DFT results

Crystal, Case, Functional, Remark, "ΔEB(Zn 1s, initial state) with respect to the pristine-film Zn average [eV]", "Zn 1s binding energy shift without final-state effects, relative to the same atom in the absence of the defect [eV]"
amorphous InGaZnO4 quenched at 270 K/ps, "Zn atom (bonded to 4 O; 2.97 Å from the defect) at an O vacancy holding one H (charge -1; as H on metal; the missing O was bonded to 1 In and 2 Ga; nearest metals Ga at 1.7 Å, Ga at 1.8 Å, In at 2.5 Å, Ga at 3.4 Å and Zn at 3.4 Å)", r2SCAN meta-GGA, "not checked against measurements; a learned potential made the glass; metals trap two of the electrons, and in HSE06 such forms are almost never as stable as charge +1; includes a lasting rearrangement of the glass; without the cell's charged background, about 0.2 eV higher per unit of positive charge; with the core hole its sign may differ", -0.23, 0.04